Calculated properties

[PBE] Cu1 Nb1 in P6_3/mmc (remark: doubtful: it includes the strain energy of another functional's geometry): formation energy from the elements = 0.6 eV per atom
[rev-vdW-DF2] ordered GeSe0.5Te0.5 in P2_1/m, nanosheet, 2 layers: ionization energy = 4.6 eV